LaNiCu (C2/m)
functional: r2SCAN meta-GGA
volume-normalised absorption cross-section of a small spherical particle in water over 400–700 nm: 16 μm²/μm³
volume-normalised absorption cross-section of a small spherical particle in water over 700–1350 nm: 5.3 μm²/μm³

Pd₅Se (C2/m)
functional: r2SCAN meta-GGA
volume: 15.4 Å3/atom

Fe₁₂GaSi₃ (R-3m)
functional: r2SCAN meta-GGA
d_NN(Fe–Fe): 2.42 Å
NN Fe–Si separation: 2.42 Å
NN Fe–Ga separation: 2.48 Å

CrFe₃ (Immm)
functional: r2SCAN meta-GGA
magnetic moment per atom: 1.36 Bohr magnetons per atom